DFT results

Compound & System & Functional & Remark & Result \\
\hline
cluster of 2 Co atoms on the bare RuAl(110) surface & lowest form found, unreacted with the surface & r2SCAN+rVV10 & this method missed its lab check; the program warned about an electronic state; the slab's magnetism may be an artefact; the reference is hcp Co, though this method puts fcc lower & E$_{f}$/atom, referenced to the bulk metal 0.91 eV \\
a 6-atom Au cluster on monolayer 1T-SnS2 & lowest form found, unreacted with the surface & rev-vdW-DF2 & the same calculation in r2SCAN+rVV10 missed its lab check & E$_{f}$/atom, referenced to the bulk metal 1.02 eV; cluster binding energy per atom with respect to atoms in vacuum (> 0 if bound) 2.35 eV; fragmentation energy into adsorbed clusters of 4 and 2 atoms 1.59 eV; fragmentation energy into adsorbed clusters of 3 and 3 atoms 0.72 eV \\
a 4-atom Nb cluster on bare rutile TiO2(110) & lowest form found, unreacted with the surface & DFT (PBEsol) & the same calculation in r2SCAN+rVV10 missed its lab check; rests on an intact structure that is metastable against reacting with the surface; a cluster changed between flat and heaped in this method; depends on the slab's thickness & E$_{f}$/atom, referenced to the bulk metal 1.24 eV; fragmentation energy into adsorbed clusters of 2 and 2 atoms 2.02 eV \\